DFT results

Formula  Space group  System  Functional  Remark  Result  measured
Na2InScSeS3  #6  -  PBEsol  doubtful  mean high-frequency relative permittivity 6.723; zero-frequency electronic refractive index (directional average) 2.593  -
AgAuPbO2  #15  -  PBEsol  doubtful  mean high-frequency relative permittivity 9.027; zero-frequency electronic refractive index (directional average) 3.005  -
FrGaO2  #122  under biaxial strain of -3.6% in the (001) plane  r2SCAN  -  mean high-frequency relative permittivity 3.533; zero-frequency electronic refractive index (directional average) 1.880; refractive index difference ne − no 0.004  -
MgSeO4  I-4  -1.5% biaxial strain in the (001) plane  r2SCAN+D4  -  mean high-frequency relative permittivity 2.124; zero-frequency electronic refractive index (directional average) 1.458; refractive index difference ne − no 0.008  -
B2PAs  I-42d  -  EV93  -  mean high-frequency relative permittivity 9.385; zero-frequency electronic refractive index (directional average) 3.064  -
MgZnSb2O7  #5  -  r2SCAN+D3(BJ)-ATM  -  mean high-frequency relative permittivity 3.458; zero-frequency electronic refractive index (directional average) 1.859  -
NaAuPbTe2  #13  -  N12  -  mean high-frequency relative permittivity 10.62; zero-frequency electronic refractive index (directional average) 3.258  -
CdSiP2 chalcopyrite  -  ε_[110] = +1.2%, uniaxial  r2SCAN+D4  -  mean high-frequency relative permittivity 9.621; zero-frequency electronic refractive index (directional average) 3.102  unstrained CdSiP2 (I-42d): refractive index = 3.414 (at 632.8 nm, in the basal plane, 300 K)
Hf2GeN4  #122  -  r2SCAN+D3(BJ)  -  mean high-frequency relative permittivity 6.891; zero-frequency electronic refractive index (directional average) 2.625; refractive index difference ne − no 0.097  -
ordered Sr0.25Ca0.75O  #215  -  r2SCAN+D4  -  mean high-frequency relative permittivity 3.120; zero-frequency electronic refractive index (directional average) 1.766; refractive index difference ne − no 0.000  -
SrCaTi2O6  #146  -  r2SCAN  -  mean high-frequency relative permittivity 4.342; zero-frequency electronic refractive index (directional average) 2.084; refractive index difference ne − no -0.217  -
ordered AlP0.5As0.5  #31  -  PBEsol  doubtful  mean high-frequency relative permittivity 8.900; Tr(κL)/3 at 300 K 37.46 W m⁻¹ K⁻¹; mean κ_lat of the monoisotopic crystal at T = 300 K 37.46 W m⁻¹ K⁻¹; zero-frequency electronic refractive index (directional average) 2.983  -
rhombohedral KNbO3  -  -  LDA  -  mean high-frequency relative permittivity 5.492; zero-frequency electronic refractive index (directional average) 2.344; refractive index difference ne − no -0.116  KNbO3 (Amm2): electronic permittivity = 4.69, refractive index = 2.2912 (single crystal, at 600 nm); KNbO3 (orthorhombic, Amm2): size of the birefringence = 0.1323 (single crystal, at 1064 nm)
Ca2PbSnO6  P21/c  -  PBEsol  -  mean high-frequency relative permittivity 5.230; zero-frequency electronic refractive index (directional average) 2.287  -
GaIn2B2N5  #8  -  r2SCAN+D3(BJ)  -  mean high-frequency relative permittivity 6.478; zero-frequency electronic refractive index (directional average) 2.545  -
MgSbS2Cl  C2/m  -  PBEsol  -  mean high-frequency relative permittivity 6.912; zero-frequency electronic refractive index (directional average) 2.629  -